{"formula": "MoP", "sg": "P-6m2", "case": "Fe(Mo), rich limits from the elemental reference phases or the onset of spontaneous vacancy formation, neglecting secondary compound phases", "xc": "optB86b-vdW on r2SCAN geometries", "remark": "not checked against measurements", "dissolution energy of Fe from bulk Fe (Mo-rich) [eV]": 1.15, "dissolution energy of Fe from bulk Fe (P-rich) [eV]": -0.22}
{"formula": "SiO₂(101) (α-cristobalite, single SiOH: 4.9 nm⁻²)", "case": "Si atom (in C5H14OSbSiTe; bonded to 3 C and Te) of the adsorbed product of the step O-Sb(OEt)2* + Te(SiMe3)2 → O-Sb(OEt)(Te(SiMe3))* + SiMe3(OEt) (earlier: Sb(OEt)3 binds at O-H and loses OEt as EtOH), 0.61 nm⁻² coverage", "xc": "r2SCAN on r2SCAN+rVV10 geometries", "remark": "the product may have lower forms", "ground-state Bader charge of Si [e]": 2.50}
{"formula": "MgZn7Se8", "sg": "F-43m", "case": "Ni on Zn's site, an ordered alloy, on the 24g site with 4 Se neighbours at a mean 2.46 Å, with the pure elements as reservoirs", "xc": "HSE06 hybrid DFT", "remark": "a hybrid suits this metal reservoir poorly; not checked against measurements", "defect formation energy E^f for a mid-gap Fermi level [eV]": 0.86, "lowest-formation-energy charge state at midgap [e]": 0.00, "E_form at the VBM (q = 0) [eV]": 0.86, "E_form at the VBM (q = -1) [eV]": 2.75}
{"formula": "antipolar orthorhombic (Pbca) ZrO2 with Ca on 3.12% of the cation sites and W on 3.12% of the cation sites", "case": "stress-free, one quasi-random Zr30CaWO64 cell", "xc": "r2SCAN+rVV10", "effective CN of O": 3.4, "mean bond length at O sites [Å]": 2.138}
{"formula": "Si₂Ti", "sg": "P6₂22", "case": "C40 phase, pure shear stress on the (0001) plane in the [01-10] direction", "xc": "r2SCAN meta-GGA", "length of the most stretched Si–Si bond at 28% shear strain [Å]": 2.983}
{"formula": "Ge(110), with one H on each top Ge atom", "case": "etch step (*Ge)(*GeH)2Ge(OCH3) + HCl(g) → (*Ge)(*GeH)GeCl(OCH3) + *GeH2 (HCl breaking the Ge-Ge chain bond), 1.36 nm² cell", "xc": "HSE06-D3(BJ)//r2SCAN+rVV10 with a ωB97M-V cluster correction", "remark": "not checked against measurements", "energy of adsorption before reaction (negative = favourable) [eV]": -0.29, "ΔE_rxn from isolated reactants to product [eV]": 0.50}
{"formula": "CdSe", "sg": "F-43m", "xc": "GGA-PBEsol", "lattice constant a [Å]": 6.082, "lab value": "a = 6.05 Å (sphalerite, 298 K)"}
{"formula": "Mo(110) with 0.5 ML O in threefold hollows, (2×1)", "case": "one impact of a neutral 35 eV Ar atom, incident along the normal, on a line that passes 0.97 Å from Mo 0.1 Å below the top and 1.70 Å from Mo at the top, slab at 0 K, at the moment of the greatest force on the projectile", "xc": "PBEsol on r2SCAN geometries", "remark": "not checked against measurements; one trajectory, not a mean", "potential energy U, with U = 0 for the slab at rest and the projectile infinitely far away [eV]": 17.73}